{"formula": "tetragonal MgCd4O5", "sg": "I4/mmm, #139", "xc": "PBEsol", "remark": "without LO-TO splitting", "top optical phonon [cm⁻¹]": 536}
{"formula": "hexagonal MgScNi", "sg": "P-62m, #189", "xc": "PBEsol", "remark": "without LO-TO splitting", "top optical phonon [cm⁻¹]": 328}
{"formula": "trigonal Fe2Co2PtNi", "sg": "P-3m1, #164", "xc": "PBEsol", "remark": "without LO-TO splitting", "top optical phonon [cm⁻¹]": 298}
{"formula": "orthorhombic BaZnSe2", "sg": "Pnma, #62", "xc": "PBEsol", "remark": "without LO-TO splitting", "top optical phonon [cm⁻¹]": 260}
{"formula": "tetragonal V3Fe2", "sg": "P4/mmm, #123", "xc": "SevenNet-0 (machine-learned potential)", "remark": "without LO-TO splitting", "top optical phonon [cm⁻¹]": 260}
{"formula": "rhombohedral InAl3P2Sb2", "sg": "R3m, #160", "xc": "PET-MAD-S 1.6 (machine-learned potential)", "remark": "without LO-TO splitting", "top optical phonon [cm⁻¹]": 429}
{"formula": "tetragonal Hf2MoPd", "sg": "P4/mmm, #123", "xc": "PET-OMat-S (machine-learned potential)", "remark": "without LO-TO splitting", "top optical phonon [cm⁻¹]": 196}
{"formula": "rhombohedral MgCd3S2Se2", "sg": "R3m, #160", "xc": "MACE-MPA-0 (machine-learned potential)", "remark": "without LO-TO splitting", "top optical phonon [cm⁻¹]": 305}
{"formula": "tetragonal MgNiP", "sg": "P4/nmm, #129", "xc": "PBEsol", "remark": "without LO-TO splitting", "top optical phonon [cm⁻¹]": 354}
{"formula": "tetragonal Sc4FeZn3", "sg": "P4/mmm, #123", "xc": "PBEsol", "remark": "without LO-TO splitting", "top optical phonon [cm⁻¹]": 292}
{"formula": "tetragonal Cs2TiBr5I", "sg": "I4mm, #107", "xc": "PBEsol", "remark": "without LO-TO splitting", "top optical phonon [cm⁻¹]": 251}
{"formula": "rhombohedral Al5P2As2Sb", "sg": "R3m, #160", "xc": "PBEsol", "remark": "without LO-TO splitting", "top optical phonon [cm⁻¹]": 444}
{"formula": "CuIrS2", "sg": "C2/m", "xc": "PET-OMAD-S (machine-learned potential)", "remark": "without LO-TO splitting", "top optical phonon [cm⁻¹]": 429}
{"formula": "tetragonal LaPdNiSb2", "sg": "P4/nmm, #129", "xc": "PET-OMat-S (machine-learned potential)", "remark": "without LO-TO splitting", "top optical phonon [cm⁻¹]": 225}
{"formula": "monoclinic HfNbTi2C4", "sg": "Cm, #8", "xc": "SevenNet-0 (machine-learned potential)", "remark": "without LO-TO splitting", "top optical phonon [cm⁻¹]": 669}
{"formula": "monoclinic Pd8ZnIn2", "sg": "C2/m, #12", "xc": "PET-OMat-S (machine-learned potential)", "remark": "without LO-TO splitting", "top optical phonon [cm⁻¹]": 191}